Calculated properties

formula & symmetry & case & method & remark & result \\
\hline
β-Si₃N₄ & - & chromium dopant on a silicon site, charge -1, spin 3/2, about Cs symmetry, nucleus: N with 2 Si at 1.68 Å and 1 Cr at 1.89 Å, 1.89 Å from the atom with the most spin & hybrid DFT (HSE06) & - & nitrogen-14 hyperfine interaction tensor eigenvalue closest to zero -2.99 MHz; ¹⁴N principal hyperfine coupling constant (middle by magnitude) -4.78 MHz; principal ¹⁴N hyperfine coupling constant of largest magnitude -5.66 MHz; core-polarization correction to the ¹⁴N Fermi-contact hyperfine coupling -0.03 MHz \\
gaseous Sb(iPr)Cl2 & - & name: dichloro(isopropyl)antimony & ωB97M-V without VV10//ωB97X-D3(BJ) & not checked against measurements & rotationally averaged electronic polarisability in the static limit 16.0 Å^3 \\
bare Si(100), with buckled dimers (p(2×2)) & - & surface Si atom (bonded to 3 Si, and to Cl of the adsorbate; 0.4 Å below the adsorbate-free surface's top heavy atom; one of 2 alike) beside intact adsorbed ZrCl4, coverage 0.85 per nm² & HSE06 ΔSCF on r2SCAN+rVV10 geometries & its lab check passed, but had no case like this; partly dissociated, with a bond stretched by over 18%; at best metastable, as a reacted form is lower & Si 2p3/2 binding energy (referenced to the vacuum level of the adsorbate-free surface, calibrated to one measured line) 105.38 eV; Si 2p3/2 BE shift from the substrate signal 1.08 eV \\
solution-phase reaction H₂O₂ + SiF₂(OH)(OSiH₃) → SiF₂(OH)(OOH) + SiH₃(OH) (solvent: water) & - & undissociated molecules at 1 mol/L in pure water, no explicit solvent & ωB97M-V/C-PCM//B3LYP-D4 & checked against only a few measurements & Gibbs free energy of reaction at 25 °C 36.3 kJ/mol \\
the Σ7 (41-50) twin boundary in WC-type MoP & - & - & DFT (r2SCAN) & - & minimum Mo-Mo distance 2.93 angstrom; shortest Mo–P interatomic distance 2.34 angstrom; minimum P-P distance 2.81 angstrom \\
solid Hf(C5H5)2(CH6B)2 (CH6B has SMILES [BH3-]C) & - & molecular crystal, space group Pna21, 4 formula units per primitive cell, hypothetical packing copied from the Zr analogue & rev-vdW-DF2 & - & ρ 1.897 g/cc; shortest cell axis length 9.204 angstrom; length of the second-longest crystallographic axis 9.236 angstrom; largest unit cell dimension 15.091 angstrom \\
stepped Ir(211) with one Ir atom at a depth of 0.7 Å replaced by Sb & - & Sb relaxes off the site & r2SCAN+rVV10 on rescaled rev-vdW-DF2 geometries & the same calculation in rev-vdW-DF2 missed its lab check on pure metals; metastable, as the impurity lies lower away from the site & substitution energy E_sub with SbH₃ gas minus 3/2 H₂ as the Sb reservoir and solid Ir as the Ir reservoir -2.67 eV; energy change on moving the impurity to this site from an equivalent site 4.6 Å below the surface -2.61 eV \\
4H-SiC/SiO₂ heterostructure formed on the polar faces (model no. 3) & - & C atom (bonded to 1 O at 1.48 Å and 3 Si at 1.89 to 1.91 Å; 0.8 Å into the 4H-SiC from the interface at the C face (000-1) of 4H-SiC) in a stack & r2SCAN ΔSCF on HSE06 geometries & atoms' shifts narrowly missed their lab check; one small model of the interface & C 1s chemical shift from the average binding energy in the bulk-like region of the 4H-SiC 1.67 eV \\
CaF₂ (111) & - & reaction Ca* + 2 F* + Al(CH3)3(g) → Ca vacancy + CaF(CH3)(g) + AlF(CH3)2(g) at a top Ca atom (originally bonded to 7 F), 1.52 nm² cell & HSE06-D3(BJ)//r2SCAN+rVV10 & r2SCAN+rVV10 missed its lab check on which materials etch & net reaction energy per atom removed 7.05 eV \\
alpha-quartz SiO₂ & - & defect pair of a germanium dopant on a silicon site and a germanium dopant on a silicon site, charge -1, spin 1/2, about C1 symmetry, nucleus: O with 1 Si at 1.60 Å and 1 Ge at 1.75 Å, 3.31 Å from the atom with the most spin & PBEsol on HSE06 geometries & this charge is never the stable one & a_iso(¹⁷O) -48.9 MHz; uniaxial hyperfine constant b of the oxygen-17 nucleus (A∥ = a + 2b) -2.01 MHz; e²qQ/h for ¹⁷O -6.39 MHz; atomic spin population (Voronoi partitioning) 0.035 electrons \\
a 2-atom Ir cluster on bare GaN(10-10) & - & unreacted with the surface & rev-vdW-DF2 & the same calculation in r2SCAN+rVV10 missed its lab check & energy of the heaped or upright form less the flat-lying form 1.98 eV \\
Zn(C₂H₅)* + RuOF₄* → Zn(C₂H₅)F* + RuOF₃* on Ru(0001) & - & - & harmonic transition-state theory on rev-vdW-DF2 & this method missed its lab check on barriers; a lower minimum lies just before the saddle & log10 of the forward reaction rate per site in s⁻¹ at unit coverages and 200 °C 11.9; log10 of the forward reaction rate per site in s⁻¹ at unit coverages and 300 °C 12.2; log10 of the forward reaction rate per site in s⁻¹ at unit coverages and 400 °C 12.4 \\
chlorine interstitial in a-InGaZnO₄ & - & charge -1, as a chloride ion, with Cl bonded to Zn at 2.48 Å, Zn at 2.55 Å, Zn at 2.57 Å & DFT (r2SCAN) & a learned potential made the glass & ω_max of the defect (harmonic, host fixed) 257 1/cm; Bader charge on that Cl atom -0.70 e \\
crystalline germanium (Fd-3m) with 6.8×10²⁰ cm⁻³ of antimony impurities occupying 1.56% of the lattice sites & - & periodic array of neutral dopants, at the undoped r2SCAN lattice, no spin-orbit coupling, conduction band edge taken at L & LAK on r2SCAN geometries & the same calculation in HSE06 missed its lab check & increase in the optical gap ΔE_g,opt (undoped host, rigid bands, equal electron density) 0.370 eV; optical effective mass for the same electron doping modeled by a rigid Fermi-level shift in the undoped host 0.180 m_0; bare plasma frequency ω_p of the pristine host under rigid-band n-type doping to the same carrier density 2.29 eV \\
PdAl & P213 & Pd on Al's site & RPBE + defect scattering theory & not checked against measurements & Δρ_0/c in the dilute limit 38.2 μΩ cm per at.% \\
bixbyite In₂O₃ & - & carbon dopant on an oxygen site, charge +4, atom: In with 4 O at 2.06 to 2.18 Å and 1 C at 2.28 Å, 2.3 Å from the defect & PBEsol ΔSCF on r2SCAN geometries & such values missed their lab check, which had only other elements; metastable, as the same atoms form a lower defect & ΔE_B(In 3d) relative to the same site in the perfect lattice 1.68 eV; In 3d core-level shift with respect to the site-averaged pristine bulk value 1.65 eV \\
Ga in place of one W atom in the top plane of the W(100) surface & - & - & RPBE on rescaled rev-vdW-DF2 geometries & the same calculation in rev-vdW-DF2 missed its lab check on pure metals & substitution energy E_sub with GaH₃ gas minus 3/2 H₂ as the Ga reservoir and solid W as the W reservoir -2.52 eV; energy change on moving the impurity to this site from an equivalent site 4.6 Å below the surface -2.48 eV \\
the 180° domain wall on (010) in polar orthorhombic (Pca21) ZrO2 & - & with the tetragonal pattern reversed and the polar layers in register, which is locally Pbca, at -1% biaxial strain across the polar axis & LDA on r2SCAN+rVV10 geometries & not checked against measurements & domain wall energy density -40.6 mJ/m²; barrier per unit wall area for the whole wall to advance one step, oxygen through the cation plane 189.9 mJ/m² \\
strontium-doped ZrO₂, monoclinic P21/c polymorph, 3.12% cation-site substitution, 1.56% of O sites vacant as compensation & - & clamped to the polar phase's (001) plane at -2% biaxial strain, in its own lowest orientation, one quasi-random Zr31SrO63 cell & r2SCAN+rVV10 & not checked against measurements & shortest edge length of the pseudo-cubic unit cell 4.965 angstrom; intermediate pseudo-cubic cell parameter 5.176 angstrom; longest pseudocubic axis 5.372 angstrom \\
cristobalite-like GeSe₂ & I4̄2d & yttrium dopant on a germanium site, with the pure elements as reservoirs & hybrid DFT (HSE06) & a hybrid suits this metal reservoir poorly; not checked against measurements & defect formation energy at mid-gap -2.69 eV; stable charge state q at midgap E_F -1 e; charge-state +1 formation energy (E_F at the VB maximum) -2.85 eV; charge-state -1 formation energy (E_F at the VB maximum) -1.46 eV \\
gas-phase reaction Ru(C2H5)Cp(CO) + HOSiH2OSiH2OH → RuH(OSiH2OSiH2OH)(C2H5)Cp(CO) & - & second reactant: a molecular model of a pair of neighbouring silanols; surface modeled: silica & PBE0-D3(BJ)//ωB97X-D3(BJ) & not checked against measurements; a proton relay through the neighboring OH wasn't searched, and can be far lower & enthalpy barrier at 298 K with respect to the free reactants on the singlet potential energy surface 67.4 kJ/mol \\
second intermediate in the aqueous cleavage of the Ga-P bond of Ga(OH)2(H2O)-PH2 (a cluster model of GaP) by acetic acid & - & 3 further explicit waters, etchant at 1 mol/L, a path on which the metal first binds the new group; at this point: with the bond whole and a new group other than water on the metal & B3LYP-D4/C-PCM & - & Ga–P(leaving group) distance 2.630 angstrom \\
gaseous Al(N(CH3)2)(CH3)2 & - & 10 Pa in 100 Pa of N2 & unimolecular rate theory on ωB97M(2)//PBE0-D3(BJ) & the same calculation in ωB97M-V missed its lab check on main-group rates & log10 of the summed rate of all one-step unimolecular decomposition pathways in s⁻¹ at 100 °C -10.6; log10 of the summed rate of all one-step unimolecular decomposition pathways in s⁻¹ at 200 °C -5.5; log10 of the summed rate of all one-step unimolecular decomposition pathways in s⁻¹ at 300 °C -2.2; log10 of the summed rate of all one-step unimolecular decomposition pathways in s⁻¹ at 400 °C 0.2; temperature at which the total single-step unimolecular decomposition rate constant reaches 0.01 s⁻¹ 305 °C \\
[Ti(OH)₄(H₂O)₂](aq) + H⁺(aq) + Br⁻(aq) = [TiBr(OH)₃(H₂O)₂](aq) + H₂O & - & - & LC-ωPBE-D3(BJ)/SMD//B3LYP-D4 with no outer waters and a literature proton hydration energy & not checked against measurements, and ωB97M-V/SMD's mean absolute error on binding constants is 8.1 log units & decimal logarithm of the equilibrium constant K at 25 °C 9.3 \\
gas-phase ion-pair formation e⁻ + IrCp(CO)(PF3) → Ir(CO)(PF3)⁺ + Cp⁻ + e⁻ & - & - & r2SCAN-D4//ωB97X-D3(BJ) & not checked against measurements & minimum energy thermochemically required for the reaction at 0 K 10.63 eV \\
C atom at the coherent Ir/Ru interface with Ir(111) ∥ Ru(0001) & - & one solute atom per 0.77 nm², matched at 1:1 surface cells, rotated by 0°, Ru strained by 0.5% and 0.5% & RPBE & not checked against measurements; an idealized interface, with no sites tried inside the Ru & segregation energy from interstitial solution in bulk iridium to the energetically most favourable site (negative if bound) -0.44 eV \\
gas-phase association complex of MoCl₅ and Si(OH)(CH₃)(OSiH₃)₂ preceding formation of Mo(OSi(CH₃)(OSiH₃)₂)Cl₄ with loss of HCl & - & doublet; second reactant: a molecular model of a silanol beside a methyl; surface modeled: a low-k organosilicate & ωB97X-D3(BJ) & - & r_Mo–Cl (bond cleaved in the reaction) 2.31 angstrom; Mo-Cl Mayer bond order (bond broken by the reaction) 1.09; r_H–O (bond cleaved in the reaction) 0.97 angstrom; H-O Mayer bond order (bond broken by the reaction) 0.89; Mo-O internuclear distance for the bond formed in going from reactants to products 2.22 angstrom; Mo-O MBO (bond formed on reaction) 0.29 \\
polar orthorhombic (space group No. 29) Hf₀.₅Zr₀.₅O₂ co-substituted with Al (6.25% of cation sites) and Sc (6.25% of cation sites) plus compensating O-site vacancies (3.12% of O sites) & - & stress-free, one quasi-random Hf14Zr14Al2Sc2O62 cell, uniform polarization reversal with oxygen crossing the cation planes, through Pbcm & r2SCAN+rVV10 & a more distorted form of the stress-free polar phase is lower & volume per cation at the transition state 32.33 Å^3; calculated band gap (at the transition state) 3.57 eV \\
P on Ta's site in amorphous Ta2N & - & mean over sites & DFT (r2SCAN) & not checked against measurements; a learned potential made the glass; some hops differ from the host atom's; only 1 site gave a value; sites were chosen for an easy hop of the host's atom & binding energy with an adjacent tantalum vacancy, positive when binding is favorable 0.63 eV; vacancy-assisted diffusion activation energy measured from the Ta self-diffusion value (difference of migration barriers, less the binding to the vacancy) -0.92 eV \\
amorphous indium gallium zinc oxide with an atomic ratio of In:Ga:Zn = 2:2:1 & - & O atom (neighbours Ga at 1.89 Å (which has 4 O), In at 2.12 Å (6 O), In at 2.31 Å (5 O)), defect-free, quenched sample 1, 1 eV broadening, energy scale calibrated to ZnO's measured peak & LAK with a full core hole on r2SCAN geometries & such values missed their lab check; a learned potential made the glass & oxygen K-edge XAS onset (0.25 Mb cross-section threshold) 531.93 eV; normalized first moment of the O K-edge XAS spectrum over 528–548 eV 537.94 eV; energy of the 1st of 2 peaks in the oxygen K-edge X-ray absorption spectrum 533.7 eV; photon energy of O K-edge absorption peak 2 of 2 536.9 eV \\
(111)-oriented CoSi₂ with a bare surface ending in the atomic planes Si, Co, Si & - & Cl atom (in Cl2Si; bonded to Si; one of 2 alike) of reacted SiCl4 (split into Cl2Si (on Co) and 2 × Cl (on Co and Si)), coverage 0.91 per nm² & RPBE ΔSCF on r2SCAN+rVV10 geometries & not checked against measurements; other products may be lower & Cl 2p3/2 core-electron binding energy shift (ΔCEBE) relative to Cl bound to Si in an isolated SiCl₄ molecule once the adsorbate-free substrate's work function is added -2.33 eV \\
interstitial O in non-crystalline In-Zn oxide of metal ratio In:Zn = 2:1 & - & at a site where it rests at charge 0 as a peroxide ion, with O bonded to In at 2.07 Å, In at 2.37 Å, and O bonded to Zn at 2.02 Å, In at 2.26 Å, In at 2.28 Å, Fermi level at the conduction band minimum, against ½O2 & HISS & a learned potential made the glass; not checked against measurements, and a related check on crystals missed; a single hole may be bound too weakly; one site in one model; includes a lasting rearrangement of the glass & E^f (q = -1) 0.45 eV \\